Calculated properties

Task: estimate the r2SCAN result for Cd migration by the vacancy mechanism in TiC in Fm-3m (on C's site, paired with a vacancy of C).
Answer: magnetic moment of Cd (in the lowest state) 0 μB, relaxation volume (in the lowest state) 17.5 Å³, shortest Cd-Ti distance (in the lowest state) 2.45 Å and shortest Cd-C distance (in the lowest state) 3.04 Å